Simulation summary

compound	case	functional	remark	result
breaking of the Si-O bond by H2O attack on Si(CH₃)₂(OH)-OSi(OH)₃ (a molecular model of low-k organosilicate) in aqueous media	associative mechanism, in pure water, 3 extra water molecules treated explicitly	ωB97M-V/C-PCM//B3LYP-D4	this method missed its lab check; in ωB97M-V/SMD it lies below a neighboring minimum, so is no barrier from that side	free energy of TS1 with respect to the isolated reactants at 25 °C (Si–O formation with 2 H transfers) 120.9 kJ/mol; Gibbs free energy of the second transition state (H transfer) relative to the separated reactants at 25 °C 116.9 kJ/mol
HF₂⁻-mediated Si–O bond scission in the SiO₂ model cluster SiF₃-OSiH₃ in water	3 additional explicit H₂O, etchant at 1 mol L⁻¹, associative reaction path	LC-ωPBE-D3(BJ)/SMD//B3LYP-D4	this method missed its lab check; in ωB97M-V/SMD it lies below a neighboring minimum, so is no barrier from that side	ΔG_TS1 referenced to the separate reactants (Si–F bond making and H transfer, T = 25 °C) 24.8 kJ/mol; TS3 free energy referenced to the free reactants (H transfer, 25 °C) -33.4 kJ/mol
aqueous oxidation of the Si-Si bond of SiH(OSiH3)(SiH3)-SiH3 (a cluster model of silicon's native oxide) by H2O2	stepwise oxidation mechanism, 3 additional explicit waters, etchant concentration 1 mol/L	ωB97M-V/C-PCM//B3LYP-D4	this method missed its lab check; in ωB97M-V/SMD it lies below a neighboring minimum, so is no barrier from that side	free energy of TS1 with respect to the isolated reactants at 25 °C (Si–O formation with 2 H transfers) 81.8 kJ/mol
the aqueous oxidation of the Si-Si bond of Si(OH)3-SiH3 (a cluster model of silicon) by H2O2	4 further explicit waters, etchant at 1 mol/L, multistep oxidation	ωB97M-V/SMD//B3LYP-D4	this method missed its lab check; in ωB97M-V/SMD it lies below a neighboring minimum, so is no barrier from that side	ΔG_TS1 referenced to the separate reactants (Si–O bond making and H transfer, T = 25 °C) 68.4 kJ/mol